Calculated properties

compound & system & method & remark & result \\
\hline
amorphous HfO₂ film surface with an areal OH density of 6.7/nm² & reaction Hf(NMe2)4 → HfC8H24N4(H)* (in which the surface's O-H bond parts, with what it took from the surface in brackets; Hf(NMe2)4 = tetrakis(dimethylamido)hafnium) at a full inhibitor layer of butyltrihydroxysilane (bound by Si(nBu)(OH)3 + OH* → SiC4H11O3* + H2O; 4.2 per nm²), 1.19 nm² supercell, gas pressure 10 Pa & transition-state theory on r2SCAN+rVV10 & not checked against measurements; from a constrained structure, not a true saddle; one patch of a glass that a learned potential made; the product can fall back, so it assumes a further step that takes 1 s; the reference layer relaxed to a lower form; the top may be a constrained point on the way into the layer; with estimated vibrations & log10 of the site-normalized net reaction rate in s⁻¹ at 150 °C, with competing channels neglected -9.7; log10 of the site-normalized net reaction rate in s⁻¹ at 250 °C, with competing channels neglected -11.4; log10 of the site-normalized net reaction rate in s⁻¹ at 350 °C, with competing channels neglected -12.9 \\
clean copper (111) surface & reaction Mo(PhEt)2 → C16H19Mo* + H* (by C-H scission; Mo(PhEt)2 = bis(ethylbenzene)molybdenum), 1.48 nm² supercell, gas pressure 10 Pa & transition-state theory on optB88-vdW//r2SCAN+rVV10 & r2SCAN+rVV10 missed its lab check on sticking probabilities; a structure isn't fully relaxed; assumes that the H is carried off; crowded by its periodic images; the adsorbed molecule is an ion; the path was followed in a higher electronic state; the saddle may be that of another motion; with estimated vibrations & log10 of the site-normalized net reaction rate in s⁻¹ at 150 °C, with competing channels neglected -5.2; log10 of the site-normalized net reaction rate in s⁻¹ at 250 °C, with competing channels neglected -1.8; log10 of the site-normalized net reaction rate in s⁻¹ at 350 °C, with competing channels neglected -0.8; log10 of the site-normalized net reaction rate in s⁻¹ at 450 °C, with competing channels neglected -0.7 \\
clean TiN(100) & reaction Mo(CO)6 → Mo(CO)5* + CO* at a full inhibitor layer of butylphosphonic acid (bound by BuPO3H2 → PC4H10O3* + ½ H2; 5.6 per nm²), 1.78 nm² supercell, gas pressure 10 Pa & transition-state theory on r2SCAN+rVV10 & not checked against measurements; a surface atom is drawn up, over an unknown barrier; from a constrained structure, not a true saddle; its electronic state is in doubt; the final products' energy is unknown; with estimated vibrations & log10 of the site-normalized net reaction rate in s⁻¹ at 150 °C, with competing channels neglected -102.6; log10 of the site-normalized net reaction rate in s⁻¹ at 250 °C, with competing channels neglected -83.3; log10 of the site-normalized net reaction rate in s⁻¹ at 350 °C, with competing channels neglected -70.2 \\
SiOCH model surface of methylated a-SiO₂ (2.8 Si-CH₃/nm², 1.4 OH/nm²) & reaction O-H* + Co(iPr-amd)2 → O-Co(iPr-amd)* + HiPr-amd (Co(iPr-amd)2 = bis(N,N'-diisopropylacetamidinato)cobalt) at a full inhibitor layer of (dimethylamino)trimethylsilane (bound by SiMe3(NMe2) + H* → SiC3H9* + C2H7N; 0.7 per nm²), 1.45 nm² supercell, gas pressure 10 Pa & transition-state theory on optB88-vdW//r2SCAN+rVV10 & not checked against measurements; from a constrained structure, not a true saddle; its electronic state is in doubt; one patch of a glass that a learned potential made; the slab may have a lower form; with estimated vibrations & log10 of the site-normalized net reaction rate in s⁻¹ at 150 °C, with competing channels neglected 1.0; log10 of the site-normalized net reaction rate in s⁻¹ at 250 °C, with competing channels neglected 1.2; log10 of the site-normalized net reaction rate in s⁻¹ at 350 °C, with competing channels neglected 1.2 \\
clean ruthenium (0001) surface & reaction [C6H6N]* + CoCp2 → C5H5* + [C6H6N]Co(C5H5)* (CoCp2 = bis(cyclopentadienyl)cobalt) at a full inhibitor layer of aniline (bound by aniline → C6H6N* + ½ H2; 1.9 per nm²), 1.57 nm² supercell, gas pressure 10 Pa & transition-state theory on optB88-vdW//r2SCAN+rVV10 & not checked against measurements; the product can fall back, so it assumes a further step that takes 1 s; with estimated vibrations & log10 of the site-normalized net reaction rate in s⁻¹ at 150 °C, with competing channels neglected -5.4; log10 of the site-normalized net reaction rate in s⁻¹ at 250 °C, with competing channels neglected -7.0; log10 of the site-normalized net reaction rate in s⁻¹ at 350 °C, with competing channels neglected -8.2 \\